Simulation summary

Q: What does r2SCAN meta-GGA give for FeAlSi (#43)?
A: The lead of parallel spins over the best other order is 45 meV per magnetic atom.

Task: estimate the r2SCAN meta-GGA result for AgSc3S4Cl2 (P1).
Answer: density 3.19 g/cm³, energy above competing phases 21 meV/atom and cohesive energy 4.87 eV/atom

Q: What does r2SCAN meta-GGA give for LaCuAl₃ (#11)?
A: The energy of formation is -0.48 eV/atom.

Task: estimate the BEEF-vdW, on RPBE's structures result for the (010) face of Pd₃Au₃Zn₂Al₄ (#71) (slab: large).
Answer: adsorption energy of H by BEEF-vdW 0.36 eV, adsorption energy of CO by BEEF-vdW -0.41 eV and adsorption energy of H less that of CO by BEEF-vdW 0.77 eV

Task: estimate the r2SCAN meta-GGA result for a neutral Ni vacancy in Ti4Ni2Pt3 (Cmmm) (Ni-rich).
Answer: defect formation energy 1.40 eV

Q: What does r2SCAN+rVV10 give for the (105) surface of BaY2O2 (I4/mmm)?
A: The surface energy is 0.78 J/m2.

Task: estimate the r2SCAN+U result for Y₃CuO₆ (#2).
Answer: energy of formation -3.12 eV/atom

Q: What does r2SCAN+U give for NiGeO₃ (#148)?
A: The bulk modulus is 216 GPa.

Task: estimate the r2SCAN meta-GGA result for the (112) face of Mo₅PtGe₂ (#140).
Answer: work function 4.29 eV

Q: What does r2SCAN+rVV10 give for ordered Na₀.₇₅Li₀.₂₅BaTeF (#111)?
A: The bulk modulus is 37 GPa.

Task: estimate the r2SCAN meta-GGA result for NiB₄ (#166).
Answer: energy of formation -0.03 eV/atom

Q: What does r2SCAN+rVV10 give for CaAg₂MgF₆ (#14)?
A: The energy of formation is -2.88 eV/atom.

Q: What does r2SCAN meta-GGA give for Heᵢ in ordered Ge₀.₅Si₀.₅O₂ (#152)?
A: The binding energy of one added He atom is -0.56 eV, the volume that one added He atom takes up is 10.1 Å³ and the change of the cell's net moment with one He atom added is 0.00 μB.

Task: estimate the DFT (PBEsol) result for Sc₁₀Zr₅Ru₁₀Ag₉Ga (#79).
Answer: shear modulus 61 GPa and Young's modulus 161 GPa

Task: estimate the r2SCAN meta-GGA result for Rb₅Ti₁₂N₁₈ (#10).
Answer: net moment 0.00 μB/atom

As measured, SnO2 (phase not stated) has a band gap of 3.6 eV (bulk, approximate).
Q: What does evGW0 give for SnO₂ (tin dioxide) (#60)?
A: The calculated band gap is 3.69 eV.

Task: estimate the r2SCAN+rVV10 result for the (112̄1) face of C40 niobium digermanide.
Answer: work function 4.38 eV

Task: estimate the r2SCAN meta-GGA result for Sm₃Y₂Pt₂Pb (#121).
Answer: bulk modulus 65 GPa

Q: What does r2SCAN+rVV10 give for Nd₂As₃Se (#11) (remark: 4f levels left out)?
A: The calculated band gap is 0.00 eV.

Q: What does G0W0 with spin-orbit coupling give for NaLiAl2Te4 (I-4)?
A: The calculated band gap is 3.74 eV.

Q: What does r2SCAN+rVV10 give for Cs4Li3AlAs2Te2 (Pccm)?
A: The volume is 31.4 Å³/atom.

Q: What does DFT (PBEsol) give for Y4GaThS4 (I4/m)?
A: The density is 5.99 g/cm³, the energy above competing phases is 28 meV/atom and the states at Fermi level is 0.41 per eV per atom.

Task: estimate the r2SCAN, against HSE06's band edges result for Al_Si in SiSe₂ (silicon diselenide) (#33).
Answer: dopant acceptor level above the valence-band top 0.65 eV and defect's deepest level, from the nearer band edge 0.65 eV

Task: estimate the RPBE result for the (001) face of Rh₂In₂Sn (#11) (slab: large).
Answer: adsorption energy of H by RPBE -0.18 eV, adsorption energy of S by RPBE -0.60 eV and adsorption energy of H less that of S by RPBE 0.42 eV

Task: estimate the r2SCAN+rVV10 result for ordered In₀.₉Al₀.₁Sb₀.₂As₀.₈ (#81).
Answer: density 5.51 g/cm³, energy above competing phases 13 meV/atom and cohesive energy 3.21 eV/atom

Task: estimate the r2SCAN meta-GGA result for NbSb (#85).
Answer: net moment 0.00 μB/atom

Q: What does r2SCAN+U give for the (001) face of SrCu₂O₃ (#65)?
A: The surface energy is 0.85 J/m2.

Task: estimate the r2SCAN meta-GGA result for KSc₂Os (#129).
Answer: density 3.70 g/cm³, energy above competing phases 134 meV/atom, cohesive energy 4.45 eV/atom and states at Fermi level 0.58 per eV per atom

Task: estimate the r2SCAN meta-GGA result for Fe₆GeTe₃ (#176).
Answer: shear modulus 16 GPa and Young's modulus 44 GPa

Q: What does r2SCAN meta-GGA give for Zr₂Ti₂C₃As (#194)?
A: The density is 6.10 g/cm³, the energy above competing phases is 51 meV/atom, the cohesive energy is 6.83 eV/atom and the states at Fermi level is 0.26 per eV per atom.

Q: What does r2SCAN meta-GGA give for LiZrNiIn (#216)?
A: The volume is 15.7 Å³/atom.

Q: What does r2SCAN+rVV10 give for GeSiS₃ (#7)?
A: The density is 2.71 g/cm³, the energy above competing phases is 41 meV/atom and the cohesive energy is 4.14 eV/atom.